Computed values

Q: What does r²SCAN+rVV10 give for Ba6Au2HI3 (C2/m)?
A: The density of states at the Fermi level is 0.11 per eV per atom.

Task: estimate the r2SCAN meta-GGA result for Lu3AgO6 (P-1).
Answer: electron effective mass at 17° from the normal to the ac plane 0.86 m₀, electron effective mass at 20° from the c axis 1.5 m₀ and electron effective mass at 13° from the normal to the bc plane 6.5 m₀

Task: estimate the r2SCAN meta-GGA result for RhPmTe (F-43m, cubic) (remark: 4f levels left out).
Answer: energy above hull (E_hull) 0.0 meV atom⁻¹, density ρ 8.64 g/cm³ and SOC-corrected formation energy -1.237 eV atom⁻¹

Q: What does r2SCAN meta-GGA give for SnGa2Sr3Si (Imm2, orthorhombic)?
A: The D(EF) with spin-orbit interaction is 0.28 per eV per atom.

Task: estimate the r²SCAN shifted to the HSE06 gap result for melilite-type Be2Ho2SiO7.
Answer: index of refraction at 589 nm for light polarized perpendicular to the c-axis 1.82 and nc(589 nm) 1.79

Q: What does r2SCAN meta-GGA give for Cu2PtSc5 (I4/mcm, tetragonal)?
A: The Sc-3d N(EF) per eV per Sc atom is 1.27, the Pt-5d N(EF) per eV per Pt atom is 0.20 and the Cu-3d N(EF) per eV per Cu atom is 0.10.

Q: What does r²SCAN+rVV10 shifted to the HSE06 gap give for Ba3Po2Se (P-3m1, trigonal)?
A: The refractive index in the long-wavelength limit is 2.39, the electronic part of the relative permittivity (εel) is 5.73, the 589 nm refractive index is 2.64, the Δn(λ → ∞) is 0.008, the double refraction for 589 nm light is 0.007 and the threshold energy for direct absorption of 1 per micrometer is 2.50 eV.

Q: What does r2SCAN meta-GGA give for Cu2Pd2Ti3As4 (Pm, monoclinic)?
A: The theoretical band-gap energy is 0.00 eV.

Q: What does r2SCAN meta-GGA give for CrZrB (P4/nmm, tetragonal)?
A: The unscreened free-electron (Drude) plasma energy is 4.19 eV, the minimum Drude plasma frequency over polarization directions is 2.82 eV, the lowest-energy plasmon is 8.76 eV, the LSPR quality factor −ε′/ε″ (λ = 633 nm) is 0.10, the solar absorptance of an opaque sample is 40 % and the light transmittance τv of a 10 nm layer is 19 %.

Task: estimate the r2SCAN meta-GGA result for AlZnAuTi (Pmmm, orthorhombic).
Answer: ρλ product along the least favorable axis 22.9 ×10⁻¹⁶ Ω m²

Q: What does r²SCAN+U give for Mo2CeCsO8 (P-3m1, trigonal)?
A: The shortest Mo–O bond length is 1.72 Å, the shortest Ce–O bond length is 2.37 Å and the shortest Cs–O bond length is 3.26 Å.

Task: estimate the r2SCAN meta-GGA result for Pd6La2B (R-3m, rhombohedral).
Answer: number of 5d electrons per lanthanum atom in filled states 2.0, occupied La 5d band center relative to the Fermi level -3.61 eV, number of 4f electrons per lanthanum atom in filled states 0.2, occupied La 4f band center relative to the Fermi level -3.16 eV, number of 4d electrons per palladium atom in filled states 9.2 and occupied Pd 4d band center relative to the Fermi level -3.66 eV

Q: What does r²SCAN+rVV10 give for zirconium tritelluride (P21/m, monoclinic)?
A: The elastic stiffness C44 is 18.7 GPa, the elastic stiffness C55 is 7.6 GPa, the elastic stiffness C66 is 14.1 GPa, the elastic stiffness C15 is -2.8 GPa, the elastic stiffness C25 is 0.2 GPa and the elastic stiffness C35 is 0.2 GPa.

Task: estimate the r2SCAN meta-GGA result for Sc4BiAsTe2 (P2/m).
Answer: average Sc Bader charge 1.58 e, average Bi Bader charge -1.59 e, average As Bader charge -1.94 e and average Te Bader charge -1.39 e

Task: estimate the r²SCAN+rVV10 result for BiMg (P212121, orthorhombic).
Answer: hole mass along the b-axis 0.27 m₀, mh* along a 0.40 m₀ and hole effective mass along the c axis 0.88 m₀

Q: What does r2SCAN meta-GGA give for Pb2CdRuO6 (P21/c)?
A: The volume is 13.4 Å3/atom.